Simulation summary

Formula & System & Method & Remark & Result \\
\hline
decomposition of surface-bound CHCH₂CH₂C to surface-bound CCH₂CH₂C and hydrogen adatom on Ru(0001) & - & r2SCAN+rVV10//rev-vdW-DF2 & the same calculation in rev-vdW-DF2 missed its lab check & reaction barrier measured from the adsorbed reactant 0.11 eV \\
reaction O2* → 2 O* on Ir(111) precovered with 1.2 (MeCp) per nm² & A = 1.61 nm² & RPBE//rev-vdW-DF2 & - & reaction barrier measured from the adsorbed reactant 0.11 eV; activation barrier for the back reaction starting from separately adsorbed products 2.12 eV \\
splitting of chemisorbed SiF₃I into adsorbed SiF₃ and an iodine adatom on Si-terminated CoSi₂(111) & - & r2SCAN+rVV10//rev-vdW-DF2 & the same calculation in rev-vdW-DF2 missed its lab check & reaction barrier measured from the adsorbed reactant 0.35 eV; energy of the activated complex relative to the reactant in the gas phase -0.01 eV \\
Si₂Cl₆* → 2 SiCl₃* on the Si-terminated (112) surface of tetragonal MoSi₂ & - & rev-vdW-DF2 & this method missed its lab check; the path may rise further; only an estimate, as no saddle converged & reaction barrier measured from the adsorbed reactant 0.51 eV; energy of the activated complex relative to the reactant in the gas phase -0.07 eV \\
reaction Ti(N(CH3)2)(NH)* → Ti(N(CH3)2)* + NH* on N/Ti-terminated TiN(100) & - & optB88-vdW//rev-vdW-DF2 & the same calculation in rev-vdW-DF2 missed its lab check; the saddle has no imaginary mode on a rigid slab & reaction barrier measured from the adsorbed reactant 2.62 eV \\
CHOH* dissociation into CH* and OH* on the Al/Co-terminated CoAl(110) surface & - & r2SCAN+rVV10//rev-vdW-DF2 & the same calculation in rev-vdW-DF2 missed its lab check; the slab's lower magnetic state isn't used & reaction barrier measured from the adsorbed reactant 0.04 eV \\
decomposition of surface-bound MoOCl₄ to surface-bound MoOCl₃ and Cl on Mo(110) with 23.2 coadsorbed B atoms per nm² & A = 1.12 nm² & RPBE//rev-vdW-DF2 & an adsorbed state may be short-lived & reaction barrier measured from the adsorbed reactant 0.37 eV \\
decomposition of surface-bound CH₃C(C)CH₂ to surface-bound CH₃C(C)CH and hydrogen adatom on Rh(111) & - & optB88-vdW//rev-vdW-DF2 & the same calculation in rev-vdW-DF2 missed its lab check & reaction barrier measured from the adsorbed reactant 0.63 eV \\